Calculated properties

CoPtNi4Cu2 (P3m1), at 5 GPa
functional: GGA-PBEsol
a-axis lattice constant: 2.531 Å
c: 32.36 Å
density ρ: 11.39 g/cm^3
average nearest-neighbor distance: 2.438 Å
minimum distance from Ni to its nearest neighbors: 2.390 Å
longest Ni–X distance (X = first-shell neighbor): 2.635 Å

Cd2ZnTe3 (Imm2), -3% biaxial strain in the (010) plane
functional: GGA-PBEsol
a-axis lattice constant: 4.343 Å
b-axis length: 13.84 Å
c: 6.176 Å
density ρ: 6.018 g/cm^3
average nearest-neighbor distance: 2.666 Å
minimum distance from Zn to its nearest neighbors: 2.614 Å